Simulation summary

| Crystal | Space group | System | Theory | Remark | Result | expt. |
|---|---|---|---|---|---|---|
| In | Im-3m | (111) surface, 6.6 Å film | WC | doubtful | near-Fermi-level density of states (DOS, window half-width ≈ 0.2 eV) 0.553 states/eV per atom | - |
| YGa2N3 | P3m1, no. 156 | Al atom occupying a Ga lattice site (site 2 of 2), 1 in 8 | r2SCAN+rVV10 | - | substitutional energy -1.72 eV | - |
| KSb2 | Fd-3m, no. 227 | neutral O interstitial, 24-atom cell, K-rich | DFT-LDA | doubtful: it includes the strain energy of another functional's geometry | defect formation enthalpy ΔHf -1.66 eV | - |
| IrNi3 | R-3m, no. 166 | - | optB88-vdW | - | near-Fermi-level density of states (DOS, window half-width ≈ 0.2 eV) 1.808 states/eV per atom; Fermi-surface average of vF 2.318 10⁵ m/s; electron spin polarization in an energy window around EF -40.56 %; highest spin magnetic moment among all atomic sites 0.648 μ_B | - |
| Li4BaSe2I2 | P4/mmm, no. 123 | Cl atom occupying a Se lattice site, 12.5% Cl | DFT (PBE) | doubtful | net spin magnetisation per cell 0.111 μ_B; highest spin magnetic moment among all atomic sites 0.004 μ_B | - |
| InGaP6O18 | P1, no. 1 | - | DFT-LDA | doubtful: it includes the strain energy of another functional's geometry | enthalpy of formation -2.34 eV atom⁻¹ | - |
| NaO3Br | P2_13, no. 198 | (001) surface plane, 13.3 Å film | MACE-MPA-0 (machine-learned potential) | - | surface formation energy 0.21 J/m2 | - |
| Ir3Ge7-type trimolybdenum heptaantimonide | - | Ge atom occupying a Sb lattice site (7-fold site), 1 in 28 | DFT (PBEsol) | - | unit cell dimension a 9.522 Å; average nearest-neighbor distance at the 7-coordinate dopant site 2.847 Å; volume change per atom -0.613 % | - |
| CsMnSb | P4/nmm, no. 129 | neutral native Mn interstitial, 24-atom cell | DFT (PBEsol) | - | net spin magnetisation per cell 3.013 μ_B; highest spin magnetic moment among all atomic sites 3.818 μ_B | - |
| kalsilite (KAlSiO4) | P63 | neutral Al interstitial, 42-atom cell | DFT (PBEsol) | - | maximum host-atom displacement 2.466 Å | - |
| AlB2-type chromium diboride | P6/mmm, no. 191 | (11-20) surface plane, 4.4 Å film | r2SCAN meta-GGA | - | near-Fermi-level density of states (DOS, window half-width ≈ 0.2 eV) 0.326 states/eV per atom; electron spin polarization in an energy window around EF -11.98 %; highest spin magnetic moment among all atomic sites 1.206 μ_B | - |
| InGa2P3 | Cmc21 | (110) surface, 3.9 Å film | r2SCAN meta-GGA | - | average nearest-neighbor distance ⟨dNN⟩ 2.318 Å; vertical distance between the film's topmost and bottommost nuclei 3.122 Å; min. internuclear distance 2.281 Å | - |
| Cd2Mg2S3Se | Pmm2, no. 25 | Bi atom occupying a Mg lattice site (next to 4 S), 25% Bi | DFT (PBEsol) | doubtful | net spin magnetisation per cell 0.357 μ_B; highest spin magnetic moment among all atomic sites 0.083 μ_B | - |
| 2H-aluminium phosphide | - | (10-10) surface plane, 16.7 Å film | LAK | doubtful: it includes the strain energy of another functional's geometry | surface formation energy 0.99 J/m2 | - |
| NiCu5 | C2/m, no. 12 | (010) surface plane, 7.2 Å film | DFT (PBE) | - | near-Fermi-level density of states (DOS, window half-width ≈ 0.2 eV) 0.438 states/eV per atom | - |
| ZnCuSi2O6 | Cm, no. 8 | - | PBE+D3 | doubtful: it includes the strain energy of another functional's geometry | E_mix (ref. ZnSiO3 and CuSiO3, both Cm) 11.64 meV per atom | - |
| BN | Fmm2 | sheet, 2 layers | DFT-LDA | - | electron affinity χ 2.06 eV | BN (cubic, F-43m): electron affinity = -0.3 eV |
| C11b Cr2Al | I4/mmm, no. 139 | (100) surface plane, 7.3 Å film | r2SCAN meta-GGA | doubtful | near-Fermi-level density of states (DOS, window half-width ≈ 0.2 eV) 1.044 states/eV per atom | - |
| Bi2Te2S | - | 2D form | PBE+D3(BJ) | - | ionization energy 5.69 eV | - |
| CaSb2 (calcium diantimonide) | Cmcm, no. 63 | - | r2SCAN meta-GGA | - | near-Fermi-level density of states (DOS, window half-width ≈ 0.2 eV) 0.260 states/eV per atom | - |
| NbWS4 | Pm, no. 6 | - | PBE+D3(BJ) | - | atomic volume 17.8 Å^3/atom | - |
| In3AlN4 | Cm, no. 8 | - | DFT (PBEsol) | - | atomic volume 14.4 Å^3/atom | - |
| GaAl2As3 | Imm2, no. 44 | (100) surface plane, 8.1 Å film | HSE06@PBE | - | theoretical lowest direct bandgap 2.059 eV | - |
| ZrTiSi2 | Pmn2_1, no. 31 | - | SevenNet-l3i5 (machine-learned potential) | without LO-TO splitting | top zone-centre optical mode 412 1/cm | - |
| GeSi2C2Sn | Cm, no. 8 | - | DFT (PBEsol) | - | unit cell dimension a 15.80 Å; b 3.558 Å; unit-cell parameter c 6.558 Å; crystallographic density Dx 4.971 g/cm3; average nearest-neighbor distance ⟨dNN⟩ 2.022 Å; angle between the a and c axes of the conventional cell 100.1 ° | - |
| AlCl3 (aluminum trichloride) | - | neutral Cl vacancy in a sheet, 32-atom cell, Al-rich | MACE-MPA-0 (machine-learned potential) | - | defect formation enthalpy ΔHf 0.42 eV | - |
| rhombohedral bismuth(III) telluride | - | 2D form, 2 layers | r2SCAN+D3(BJ) | doubtful | hole eff. mass (directional harmonic avg.) 3.272 m0 | - |
| InBP2 | R3m, no. 160 | Hg atom occupying an In lattice site, 1 in 7 | DFT (PBE) | - | near-Fermi-level density of states (DOS, window half-width ≈ 0.4 eV) 0.145 states/eV per atom | - |
| InGaPAs | C222, no. 21 | neutral In vacancy, under -2.4% of biaxial strain in the (110) plane (on the ordered crystal's own axes), 32-atom cell, from the pure elements | PET-OMat-S (machine-learned potential) | - | defect formation enthalpy ΔHf 2.91 eV | - |
| Ga10AlInP10As2 | P1, no. 1 | Si atom occupying a P lattice site (site 9 of 10), 1 in 10 | PBE+D3 | doubtful: it includes the strain energy of another functional's geometry | substitutional energy 1.28 eV | - |
| WMoSeTe3 | P3m1, no. 156 | neutral W vacancy, 24-atom cell | rev-vdW-DF2 | - | mean radial displacement of the defect's first coordination shell (positive outward) -0.085 Å; maximum host-atom displacement 0.311 Å | - |
| CaZnF4 | C2/c, no. 15 | neutral Zn vacancy, 24-atom cell, from the pure elements | PET-OMat-S+D3(BJ) (machine-learned potential) | - | defect formation enthalpy ΔHf 8.50 eV | - |